First-principles data

As-on-In defect near the interface of Al<sub>2</sub>O<sub>3</sub> on an In-terminated InAs(001) substrate, 6.8 Å into the InAs from interface 1, the upper cation-terminated (001) face of InAs against Al2O3, at a site bonded to 4 As; r2SCAN (remark: one site in one model; one charge is only metastable; the same calculation in HSE06 missed its lab check); +2/+1 trap level above the InAs valence band edge 0.24 eV; +1/0 trap level above the InAs valence band edge 0.31 eV